1. Si_Ga near the a-Al2O3/a-InGa3Zn2O8 interface, 0.3 Å from interface 1 in a-InGa3Zn2O8, coordinated by 4 O: HISS (remark: one site in one model; shallow levels aren't counted) stable charge across the gap of amorphous InGa3Zn2O8 1 e
2. Hf_Ga near the a-HfO2/a-InGa3Zn2O8 interface, 1.4 Å from interface 1 in a-InGa3Zn2O8, coordinated by 5 O: r2SCAN (remark: one site in one model; shallow levels aren't counted; includes a wider rearrangement of the stack) stable charge across the gap of amorphous InGa3Zn2O8 1 e